Computed values

In₃Pt₂Y₂ [C2/m], (001) facet, film thickness 20.3 Å | DFT-LDA | density of states within about 0.2 eV of the Fermi level: 0.646 states/eV per atom
TaZrC₂, (010) film, roughly 9 angstroms thick | DFT-LDA | density of states within about 0.2 eV of the Fermi level: 0.200 states/eV per atom
rhombohedral GaLaO₃ [R-3c], lead substitutional on gallium (PbGa), 1 out of 8 | DFT (PBEsol) | net spin moment of the cell: 0.997 μB | largest spin moment on one atom: 0.191 μB
PtCo₅Fe₂ [R3m] | PBEsol+DMFT | largest lasting moment of a d shell in the paramagnet: 1.735 μB | largest instantaneous moment of a d shell: 2.372 μB
CuCo₂Zr₂ [P4/mbm], (100) facet, film thickness 13.2 Å | HSE12s | work function: 3.50 eV
Cu₃TlSe₂, (100) film, roughly 14 Å in thickness, outermost Se sites occupied by S | r2SCAN meta-GGA | electron affinity: 3.57 eV
Sn₆Fe₆Hf [P6/mmm] | DFT (PBEsol) (remark: not the ground state) | net magnetic moment: 0.96 μB per atom
ordered Sc₀.₅Ga₀.₅N [C2/m], (010) facet, film thickness 7.7 Å | HSE12s (remark: doubtful: the cell's symmetry or starting geometry may have kept it from a lower structure) | electron affinity: 3.18 eV
BiSn₅Cu₅Au [P1], neutral tin vacancy (VSn) (site 1 of 5), 24-atom host supercell | AM05 | density of states within about 0.4 eV of the Fermi level: 0.376 states/eV per atom
Mg5P8 [C2/m], neutral Mg-on-P antisite (site 1 of 3), 26-atom cell, P-rich | r2SCAN-L (remark: doubtful: it includes the strain energy of another functional's geometry) | formation energy: 4.22 eV
Zn₄Cu₂La [I4/mmm], (101) facet, film thickness 12.1 Å | r2SCAN+D3(BJ)+SOC | work function: 4.52 eV
CuAl2-type In₂Ag, nickel substitutional on silver (NiAg), 1 out of 8 | BEEF-vdW | density of states within about 0.4 eV of the Fermi level: 0.449 states/eV per atom
Hf₃N₂ [R-3c], (10-11) facet, film thickness 9.1 Å | DFT (PBEsol) | surface energy: 2.58 J/m²
CuAl2-type Sn₂Fe, iridium substitutional on iron (IrFe), 1 out of 8 | r2SCAN meta-GGA (remark: not the ground state) | lattice constant a: 6.627 Å | lattice constant c: 5.337 Å | mean distance from the doped site to its 10 nearest neighbours: 2.818 Å | change in volume per atom: 1.080 %
Hf4In2BN [P-3m1], (10-10) surface, 5.8 Å film | r2SCAN meta-GGA | surface energy: 2.11 J/m²
La₃NOS₂ [C2/m] | MACE-MPA-0 (machine-learned potential) (remark: without LO-TO splitting) | highest zone-center phonon frequency: 504 cm⁻¹